First-principles data

Compound; Space group; Method; Remark; Energy relative to the composition-weighted average of SiO₂ and CO₂ in their P1 forms [meV per atom]
SiCO4; P1; DFT (LDA); doubtful: it includes the strain energy of another functional's geometry; 22.43